DFT results

| crystal | case | functional | remark | C_Q(⁶⁷Zn) [MHz] | asymmetry parameter η of the electric field gradient tensor |
|---|---|---|---|---|---|
| amorphous GaZnO_x (Ga/Zn = 1/5) | Zn atom (with a share of the trapped electrons; neighbours O at 1.98, 2.07 and 2.09 Å; nearest metal Zn at 2.54 Å; 1.74 Å from the defect) at an O vacancy (charge 0; the missing O was bonded to 4 Zn; nearest metals Zn at 1.3 Å, Zn at 1.7 Å, Zn at 1.8 Å, Zn at 2.9 Å and Zn at 3.5 Å) | r2SCAN | such values missed their lab check; a learned potential made the glass | 14.8 | 0.67 |